Simulation summary

- SiOCH, modeled as methylated amorphous SiO2 with 2.8 Si-CH3 and 1.4 OH per nm², reaction O-H* + RuCpEt(CO)2 → O-Ru(C5H5)(CO)2* + C2H6 (RuCpEt(CO)2 = dicarbonyl(cyclopentadienyl)(ethyl)ruthenium) at a full inhibitor layer of acetic acid (bound by AcOH + OH* → C2H3O2* + H2O; 0.7 per nm²), 1.45 nm² supercell, gas pressure 10 Pa: transition-state theory on optB88-vdW//r²SCAN+rVV10 (remark: not checked against measurements; one patch of a glass that a learned potential made; the slab may have a lower form; with estimated vibrations) log10[k(250 °C)/s⁻¹] for the adsorbed precursor state reacting -7.5
- amorphous Si3N4 with 4.3×10¹⁴ cm⁻² NH2 and 4.3×10¹⁴ cm⁻² NH, reaction RuO4 → RuO4* (in which the surface's Si-N bond parts) at a full inhibitor layer of hexafluoroacetylacetone (enol) (bound by Hhfac + NH2* → C5HO2F6* + NH3; 1.7 per nm²), less one molecule per cell,, 1.16 nm² supercell, gas pressure 10 Pa: transition-state theory on HSE06-D3(BJ)//r²SCAN+rVV10 (remark: not checked against measurements; a structure isn't fully relaxed; from a constrained structure, not a true saddle; its edge-sharing tetrahedra may be unusually reactive; one patch of a glass that a learned potential made; the slab has a lower form; with estimated vibrations) log10[k(250 °C)/s⁻¹] for the adsorbed precursor state reacting -13.8
- amorphous HfO2 with 6.7 OH per nm², reaction O-[C4H12NSi]* + HfCp(NMe2)3 → O-Hf(C5H5)(NMe2)2* + [C4H12NSi]NMe2 (HfCp(NMe2)3 = (cyclopentadienyl)tris(dimethylamido)hafnium) at a full inhibitor layer of bis(dimethylamino)dimethylsilane (bound by SiMe2(NMe2)2 + H* → SiC4H12N* + C2H7N; 1.7 per nm²), less one molecule per cell,, 1.19 nm² cell, gas at 10 Pa: transition-state theory on rev-vdW-DF2//r²SCAN+rVV10 (remark: not checked against measurements; from a constrained structure, not a true saddle; one patch of a glass that a learned potential made; with estimated vibrations) log10[k(250 °C)/s⁻¹] for the adsorbed precursor state reacting -11.3
- clean (110) surface of tungsten, reaction [C6H13S]* + Mo(CO)6 → [C6H13S]Mo(CO)5* + CO at a full inhibitor layer of hexanethiol (bound by HexSH → C6H13S* + ½ H2; 6.1 per nm²), less one molecule per cell,, 1.48 nm² supercell, gas pressure 10 Pa: transition-state theory on optB88-vdW//r²SCAN+rVV10 (remark: not checked against measurements; a lower path may exist; from a constrained structure, not a true saddle; the reference layer relaxed to a lower form; the top may be a constrained point on the way into the layer; with estimated vibrations) log10[k(250 °C)/s⁻¹] for the adsorbed precursor state reacting -20.7
- OH-terminated amorphous Al2O3 (7.2 OH nm⁻²), reaction Mo(CO)6 → Mo(CO)5* + CO at a full inhibitor layer of isopropanol (bound by iPrOH + OH* → C3H7O* + H2O; 3.6 per nm²), less one molecule per cell,, 1.11 nm² supercell, gas pressure 10 Pa: transition-state theory on ωB97M-V//r²SCAN+rVV10 (remark: not checked against measurements; one patch of a glass that a learned potential made; the slab has a lower form; with estimated vibrations) log10[k(250 °C)/s⁻¹] for the adsorbed precursor state reacting -2.9